| compound | case | method | transition-state interatomic distance of the H–O bond made in the reaction [angstrom] | transition-state interatomic distance of the Cu–O bond made in the reaction [angstrom] | R(O-H) in the transition-state geometry, bond broken [angstrom] | R(Cu-O) in the transition-state geometry, bond broken [angstrom] | R(Cu-N) in the transition-state geometry, bond broken [angstrom] | lower bound on the size of the imaginary frequency along the reaction coordinate at the TS [cm⁻¹] |
|---|---|---|---|---|---|---|---|---|
| hydroxylated α-cristobalite SiO2(101) with 4.9 single silanols per nm² | reaction O-H* + Cu(dmap)2 → O-Cu(dmap)* + Hdmap (first ligand exchange; dmap = 1-dimethylamino-2-propoxo), slab model with a 1.63 nm² lateral cell | r2SCAN+rVV10 | 1.14 | 2.42 | 1.28 | 1.99 | 2.04 | 195 |